OH⁻-mediated Si–N bond breaking in the Si(NH2)3-NH2 cluster model of silicon nitride in water, no further explicit waters, etchant at 1 mol/L, associative path / ωB97M-V/SMD//B3LYP-D4 (remark: this method missed its lab check; with so few waters the barrier may be far off; ωB97M-V's Si-N barriers are far below those from measured etch rates) / Gibbs free energy barrier at 25 °C (largest rise from the reactants or any preceding minimum): 78.5 kJ/mol / log10 of the reaction rate per bond in 1/s from the Eyring equation at 25 °C with 1 M etchant: -1.0 / Eyring log(k2/M⁻¹ s⁻¹) per bond at 25 °C and infinite dilution: -1.0
Si–O bond cleavage in SiF3-OSiH3 (a cluster model of SiO2) by OH⁻ in aqueous solution, 4 further explicit waters, etchant at 1 mol/L, associative path / LC-ωPBE-D3(BJ)/SMD//B3LYP-D4 (remark: this method missed its lab check) / Gibbs free energy barrier at 25 °C (largest rise from the reactants or any preceding minimum): 62.3 kJ/mol / log10 of the reaction rate per bond in 1/s from the Eyring equation at 25 °C with 1 M etchant: 1.9
aqueous acid attack by H3O⁺ on cluster-modeled InP (In(OH)2(H2O)-PH2) with hydrolytic In-P bond rupture, 6 further explicit waters, etchant at 1 mol/L, hydrolysis / ωB97M-V/SMD//B3LYP-D4 (remark: this method missed its lab check; the metal has fewer neighbors than in many solids, so may react far more easily than its film; the metal may hold too few waters; ωB97M-V's barriers on metals are below measured ones) / Gibbs free energy barrier at 25 °C (largest rise from the reactants or any preceding minimum): 88.0 kJ/mol / log10 of the reaction rate per bond in 1/s from the Eyring equation at 25 °C with 1 M etchant: -2.6
Si-Si bond oxidation of Si(OH)3-Si(OH)3 (silicon cluster model) by HO2⁻ in aqueous solution, 3 further explicit waters, etchant at 1 mol/L, multistep oxidation / ωB97M-V/C-PCM//B3LYP-D4 (remark: this method missed its lab check) / Gibbs free energy barrier at 25 °C (largest rise from the reactants or any preceding minimum): 22.9 kJ/mol / log10 of the reaction rate per bond in 1/s from the Eyring equation at 25 °C with 1 M etchant: 8.8
aqueous cleavage of the Si-N bond of Si(NHSiH3)(OH)2-NHSiH3 (a cluster model of silicon nitride) by the HO2⁻ anion with its O-O bond intact, 3 further explicit waters, etchant at 1 mol/L, associative path / r²SCAN-D4/SMD//B3LYP-D4 (remark: this method missed its lab check; ωB97M-V's Si-N barriers are far below those from measured etch rates) / Gibbs free energy barrier at 25 °C (largest rise from the reactants or any preceding minimum): 53.9 kJ/mol / log10 of the reaction rate per bond in 1/s from the Eyring equation at 25 °C with 1 M etchant: 3.4
H2F3⁻-mediated Si–N bond breaking in the Si(NH2)2(OH)-NH2 cluster model of silicon nitride in water, 3 further explicit waters, etchant at 1 mol/L, an alternative to the lowest path found, associative path / ωB97M-V/SMD//B3LYP-D4 (remark: this method missed its lab check; ωB97M-V's Si-N barriers are far below those from measured etch rates) / Gibbs free energy barrier at 25 °C (largest rise from the reactants or any preceding minimum): 33.5 kJ/mol
splitting of the silicon model compound SiH2(SiH3)-SiH3 at the Si-Si bond by the OH⁻ anion in water, 2 further explicit waters, etchant at 1 mol/L, associative path / PBE0-D3(BJ)/SMD//B3LYP-D4 (remark: this method missed its lab check) / Gibbs free energy barrier at 25 °C (largest rise from the reactants or any preceding minimum): 42.7 kJ/mol / log10 of the reaction rate per bond in 1/s from the Eyring equation at 25 °C with 1 M etchant: 5.3
the aqueous cleavage of the Si-C bond of SiF3-CH2OH (a cluster model of a low-k film, as made or after a plasma) by HF, 3 further explicit waters, etchant at 1 mol/L, associative path / r²SCAN-D4/SMD//B3LYP-D4 (remark: this method missed its lab check) / Gibbs free energy barrier at 25 °C (largest rise from the reactants or any preceding minimum): 112.9 kJ/mol / log10 of the reaction rate per bond in 1/s from the Eyring equation at 25 °C with 1 M etchant: -7.0
hydrolytic cleavage of the Si-O linkage of Si(CH2SiH3)(OH)2-OSiH3 by water, assisted by H3PO4(aq) (cluster model, low-k film or silane monolayer), 3 further explicit waters, etchant at 1 mol/L, associative path / r²SCAN-D4/SMD//B3LYP-D4 (remark: this method missed its lab check) / Gibbs free energy barrier at 25 °C (largest rise from the reactants or any preceding minimum): 90.8 kJ/mol / log10 of the reaction rate per bond in 1/s from the Eyring equation at 25 °C with 1 M etchant: -3.1
the aqueous cleavage of the Si-N bond of Si(NH2)2(OH)-NHSiH3 (a cluster model of silicon nitride) by HF2⁻, 2 further explicit waters, etchant at 1 mol/L, an alternative to the lowest path found, associative path / PBE0-D3(BJ)/SMD//B3LYP-D4 (remark: this method missed its lab check; ωB97M-V's Si-N barriers are far below those from measured etch rates) / Gibbs free energy barrier at 25 °C (largest rise from the reactants or any preceding minimum): 78.5 kJ/mol
B-O bond cleavage of BF2-OSi(OH)3 (borosilicate glass cluster) by two HF in aqueous solution, 3 further explicit waters, etchant at 1 mol/L, its parts already together, associative path / ωB97M-V/C-PCM//B3LYP-D4 (remark: this method missed its lab check; rough, as its top isn't a saddle) / Gibbs free energy barrier at 25 °C (largest rise from the reactants or any preceding minimum): 82.3 kJ/mol / base-10 logarithm of the per-bond Eyring rate in s⁻¹ at 25 °C and a pre-associated etchant concentration of 1 mol L⁻¹: -1.6
aqueous acid attack by H3O⁺ on cluster-modeled SiCN (SiF3-N(CH3)SiH3) with hydrolytic Si-N bond rupture, 3 further explicit waters, etchant at 1 mol/L, an alternative to the lowest path found, associative path / ωB97M-V/SMD//B3LYP-D4 (remark: this method missed its lab check; rough, as a constrained structure stands in for a saddle; ωB97M-V's Si-N barriers are far below those from measured etch rates) / Gibbs free energy barrier at 25 °C (largest rise from the reactants or any preceding minimum): 64.6 kJ/mol